r2SCAN gives YAu6Sn (space group C2/m, no. 12) a colour CIELAB (L*) of 87, a colour CIELAB (a*) of -1, a colour CIELAB (b*) of 6 and a colour CIELAB (C*) of 6.
r2SCAN+rVV10 predicts that ScGaTe2 (space group R-3m, no. 166) has a mean Bader charge (Sc) of 1.65 e, a mean Bader charge (Ga) of 0.48 e and a mean Bader charge (Te) of -1.07 e.
r2SCAN+rVV10 shifted to the HSE06 gap gives Ca3Ag2Br8 (space group C2/m) an onset of direct absorption at 1 per μm of 4.42 eV, a theoretical onset above band gap of 0.04 eV, an onset of direct absorption at 10 per μm of 4.82 eV, a direct absorption at 589 nm of 0.00 per μm and an efficiency of an ideal solar cell 0.5 μm thick by direct absorption of 0.0 %.
r2SCAN gives Ti5IrGa2 (space group I4/mmm) an electrons per atom (filled shells, Ti 3d) of 3.0, a band centre from the Fermi level (filled shells, Ti 3d) of -1.66 eV, an electrons per atom (filled shells, Ir 5d) of 7.8, a band centre from the Fermi level (filled shells, Ir 5d) of -3.81 eV, an electrons per atom (filled shells, Ga 4s) of 1.2 and a band centre from the Fermi level (filled shells, Ga 4s) of -7.09 eV.